We ran HSE06-D3//r2SCAN+rVV10 on acetylacetone (enol) adsorbed on GaAs(100)-(2×2), ending in As-S pairs (molecular adsorption, coverage 0.78 nm⁻²) (remark: not checked against measurements) and found that its ΔE_ads (negative means binding) is -0.89 eV.
We ran vdW-DF2 on PH₃ adsorbed on the bare (101̄0) facet of Ru (molecular adsorption, coverage 1.09 nm⁻²) (remark: at best metastable, as a reacted form is lower in r2SCAN+rVV10) and found that its shortest P-Ru bond length between adsorbate and surface is 2.36 angstrom.